DFT results

When the (11-20) surface of Nb4AlSiC2 [P-6m2] (4.7 Å film) is calculated with HISS, the theoretical bandgap is 0.00 eV. When the (100) surface of CsBi2F7 [Cmmm] (3.6 Å film) is calculated with DFT (r2SCAN), the ionization potential is 7.08 eV. When monoclinic Al2AsGaSb2(010) [Cm] (4.2 Å film) is calculated with N12, the electron affinity is 3.40 eV. When Pd substituting for Ti in β-Ti3Au [Pm-3n] (1 in 24) is calculated with MACE-MPA-0 (machine-learned potential), the energy of substitution is -0.30 eV.